{"compound": "silicon ditelluride", "space_group": "P2₁/c", "system": "2D form, 2-layer slab", "method": "HSE06+D3", "avg. NN distance rNN [Å]": 2.507, "vertical height h between the lowest and highest atoms [Å]": 10.63, "avg. interlayer spacing [Å]": 6.968}
{"compound": "niobium trisulfide-I", "system": "2D form, 2-layer slab", "method": "HSE06+D3", "avg. NN distance rNN [Å]": 2.230, "vertical height h between the lowest and highest atoms [Å]": 15.42, "avg. interlayer spacing [Å]": 9.237}
{"compound": "PtAg3", "space_group": "I4/mmm", "system": "(100) surface, 6.1 Å film", "method": "DFT (r2SCAN)", "avg. NN distance rNN [Å]": 2.808, "distance between the top and bottom atomic planes of the slab [Å]": 4.116, "closest atom–atom distance [Å]": 2.792}
{"compound": "Ti₃InN", "space_group": "C2/m", "system": "(100) surface, 4.4 Å slab", "method": "DFT (r2SCAN)", "avg. NN distance rNN [Å]": 2.220, "distance between the top and bottom atomic planes of the slab [Å]": 2.556, "closest atom–atom distance [Å]": 2.031}
{"compound": "Ti₂Cu₃Al", "space_group": "Cmmm", "system": "(010) surface, 6.3 Å slab", "method": "DFT (r2SCAN)", "avg. NN distance rNN [Å]": 2.538, "distance between the top and bottom atomic planes of the slab [Å]": 4.388, "closest atom–atom distance [Å]": 2.462}
{"compound": "AuCoS2", "space_group": "R-3m", "system": "(10-10) surface, 4.8 Å film", "method": "DFT-PBEsol", "avg. NN distance rNN [Å]": 2.209, "distance between the top and bottom atomic planes of the slab [Å]": 4.536, "closest atom–atom distance [Å]": 2.097}
{"compound": "silver antimony sulfide", "space_group": "Pnma", "system": "(100) surface, 12.3 Å slab", "method": "hybrid DFT (HSE06)", "avg. NN distance rNN [Å]": 2.501, "distance between the top and bottom atomic planes of the slab [Å]": 10.76, "closest atom–atom distance [Å]": 2.402}
{"compound": "HfTi₄C₂N₃", "space_group": "I4mm", "system": "(110) surface, 6.5 Å slab", "method": "DFT (r2SCAN)", "avg. NN distance rNN [Å]": 2.090, "distance between the top and bottom atomic planes of the slab [Å]": 4.475, "closest atom–atom distance [Å]": 1.984}
{"compound": "wolframite-type iron vanadate", "space_group": "P2/c", "system": "(001) surface, 9.5 Å slab", "method": "DFT-PBEsol", "remark": "not the ground state", "avg. NN distance rNN [Å]": 1.773, "distance between the top and bottom atomic planes of the slab [Å]": 8.802, "closest atom–atom distance [Å]": 1.682}
{"compound": "TiGeO₄", "system": "(100)-oriented film, film thickness ~9 Å, plane indexed on the ordered lattice, Sn replacing the outermost Ti atoms", "method": "DFT-PBEsol", "avg. NN distance rNN [Å]": 1.884, "vertical height h between the lowest and highest atoms [Å]": 8.611, "shortest interatomic distance between a substituted site and the remainder of the film [Å]": 1.948}
{"compound": "ZrNb₂N", "space_group": "P4/nmm", "system": "(100) surface, 4.9 Å slab", "method": "DFT (r2SCAN)", "avg. NN distance rNN [Å]": 2.251, "distance between the top and bottom atomic planes of the slab [Å]": 3.199, "closest atom–atom distance [Å]": 1.978}
{"compound": "FrScSe₂", "space_group": "P6₃/mmc", "system": "(112̄0) surface, 10.0 Å slab", "method": "hybrid DFT (HSE06)", "avg. NN distance rNN [Å]": 2.867, "distance between the top and bottom atomic planes of the slab [Å]": 9.807, "closest atom–atom distance [Å]": 2.562}
{"compound": "Ca₃Pd₂Au", "space_group": "P4/mmm", "system": "(110) surface, 9.9 Å slab", "method": "DFT (r2SCAN)", "avg. NN distance rNN [Å]": 2.918, "distance between the top and bottom atomic planes of the slab [Å]": 7.727, "closest atom–atom distance [Å]": 2.847}
{"compound": "NbRh₅", "space_group": "Cmmm", "system": "(100) surface, 3.8 Å slab", "method": "DFT (r2SCAN)", "avg. NN distance rNN [Å]": 2.560, "distance between the top and bottom atomic planes of the slab [Å]": 1.811, "closest atom–atom distance [Å]": 2.527}
{"compound": "HfNbTi₃C₅", "space_group": "I4mm", "system": "(110) surface, 8.8 Å slab", "method": "DFT (r2SCAN)", "avg. NN distance rNN [Å]": 2.134, "distance between the top and bottom atomic planes of the slab [Å]": 6.856, "closest atom–atom distance [Å]": 2.071}
{"compound": "PtZn₃", "space_group": "I4/mmm", "system": "(100) surface, 9.3 Å slab", "method": "DFT (r2SCAN)", "avg. NN distance rNN [Å]": 2.609, "distance between the top and bottom atomic planes of the slab [Å]": 7.616, "closest atom–atom distance [Å]": 2.562}
{"compound": "ScIrBi", "space_group": "F4̄3m", "system": "(110) surface, 4.5 Å slab", "method": "DFT (r2SCAN)", "avg. NN distance rNN [Å]": 2.544, "distance between the top and bottom atomic planes of the slab [Å]": 2.765, "closest atom–atom distance [Å]": 2.439}
{"compound": "ordered GaP₀.₇₅Sb₀.₂₅", "space_group": "I4̄2m", "system": "(100) surface, 11.2 Å slab", "method": "DFT-PBEsol", "avg. NN distance rNN [Å]": 2.385, "distance between the top and bottom atomic planes of the slab [Å]": 8.859, "closest atom–atom distance [Å]": 2.332}
{"compound": "Pd₂AuSn₄", "space_group": "C2/m", "system": "(110) surface, 7.5 Å slab", "method": "DFT (r2SCAN)", "avg. NN distance rNN [Å]": 2.675, "distance between the top and bottom atomic planes of the slab [Å]": 5.890, "closest atom–atom distance [Å]": 2.620}
{"compound": "CoPtNi₂", "space_group": "I4̄m2", "system": "(100) surface, 3.6 Å slab", "method": "DFT (r2SCAN)", "avg. NN distance rNN [Å]": 2.446, "distance between the top and bottom atomic planes of the slab [Å]": 1.880, "closest atom–atom distance [Å]": 2.414}
{"compound": "IrSnTe4", "space_group": "C2/m", "system": "(010) surface, 6.1 Å film", "method": "DFT-PBEsol", "avg. NN distance rNN [Å]": 2.640, "distance between the top and bottom atomic planes of the slab [Å]": 4.538, "closest atom–atom distance [Å]": 2.521}
{"compound": "ordered AlP₀.₅As₀.₅", "space_group": "I4̄2d", "system": "(110) surface, 9.8 Å slab", "method": "hybrid DFT (HSE06)", "avg. NN distance rNN [Å]": 2.367, "distance between the top and bottom atomic planes of the slab [Å]": 8.340, "closest atom–atom distance [Å]": 2.311}
{"compound": "AgCu₄Al₂", "system": "(100)-oriented film, film thickness ~8 Å, plane indexed on the ordered lattice, Ir replacing the outermost Ag atoms", "method": "DFT-PBEsol", "avg. NN distance rNN [Å]": 2.476, "vertical height h between the lowest and highest atoms [Å]": 6.233, "shortest interatomic distance between a substituted site and the remainder of the film [Å]": 2.561}
{"compound": "La₂CoAlO₆", "space_group": "R3̄", "system": "(112̄0) surface, 10.7 Å slab", "method": "hybrid DFT (HSE06)", "avg. NN distance rNN [Å]": 1.968, "distance between the top and bottom atomic planes of the slab [Å]": 10.04, "closest atom–atom distance [Å]": 1.802}
{"compound": "CdZn4S3Te2", "space_group": "Imm2", "system": "(010) surface, 4.1 Å film", "method": "DFT (r2SCAN)", "avg. NN distance rNN [Å]": 2.344, "distance between the top and bottom atomic planes of the slab [Å]": 7.289, "closest atom–atom distance [Å]": 2.231}
{"compound": "RuCuAl₃", "space_group": "I4mm", "system": "(110) surface, 6.6 Å slab", "method": "DFT (r2SCAN)", "avg. NN distance rNN [Å]": 2.541, "distance between the top and bottom atomic planes of the slab [Å]": 4.613, "closest atom–atom distance [Å]": 2.463}
{"compound": "ordered Zr₀.₇₅Ti₀.₂₅Rh", "space_group": "P4/mmm", "system": "(110) surface, 11.0 Å slab", "method": "DFT (r2SCAN)", "avg. NN distance rNN [Å]": 2.694, "distance between the top and bottom atomic planes of the slab [Å]": 9.391, "closest atom–atom distance [Å]": 2.506}
{"compound": "LaRh₂", "space_group": "P6₃/mmc", "system": "(101̄0) surface, 13.9 Å slab", "method": "DFT (r2SCAN)", "avg. NN distance rNN [Å]": 2.798, "distance between the top and bottom atomic planes of the slab [Å]": 12.56, "closest atom–atom distance [Å]": 2.598}
{"compound": "Nb₆Mo", "space_group": "C2/m", "system": "(100) surface, 15.3 Å slab", "method": "DFT (r2SCAN)", "avg. NN distance rNN [Å]": 2.762, "distance between the top and bottom atomic planes of the slab [Å]": 14.01, "closest atom–atom distance [Å]": 2.588}
{"compound": "PtPd2Cu", "space_group": "Cmcm", "system": "(001) surface, 7.6 Å film", "method": "DFT (r2SCAN)", "avg. NN distance rNN [Å]": 2.611, "distance between the top and bottom atomic planes of the slab [Å]": 5.793, "closest atom–atom distance [Å]": 2.571}
{"compound": "NbVSi", "space_group": "Pnma", "system": "(001) surface, 15.7 Å film", "method": "DFT (r2SCAN)", "avg. NN distance rNN [Å]": 2.493, "distance between the top and bottom atomic planes of the slab [Å]": 14.17, "closest atom–atom distance [Å]": 2.431}
{"compound": "Sr₃Au₂In₇", "space_group": "C2/m", "system": "(100) surface, 15.0 Å slab", "method": "DFT (r2SCAN)", "avg. NN distance rNN [Å]": 3.002, "distance between the top and bottom atomic planes of the slab [Å]": 13.48, "closest atom–atom distance [Å]": 2.687}